Calculated properties

- C (Fd-3m), under uniaxial tension along [210], all other stress components relaxed: DFT (r2SCAN) (remark: past the first instability in r2SCAN) strain energy (at 20% tensile strain) 558.2 meV/atom, strain energy (at 22.5% tensile strain) 669.2 meV/atom, strain energy (at 25% tensile strain) 781.1 meV/atom, strain energy (at 27.5% tensile strain) 891.8 meV/atom, strain energy (at 30% tensile strain) 998.9 meV/atom
- Si2 W1 (I4/mmm), C11b structure, uniaxial compression along [110], all other stress components relaxed: DFT (r2SCAN) (remark: past the first instability in r2SCAN) strain energy (at 16% compressive strain) 687.0 meV/atom, strain energy (at 17.4% compressive strain) 817.5 meV/atom, strain energy (at 18% compressive strain) 873.7 meV/atom, strain energy (at 19% compressive strain) 969.1 meV/atom, strain energy (at 20% compressive strain) 1060.3 meV/atom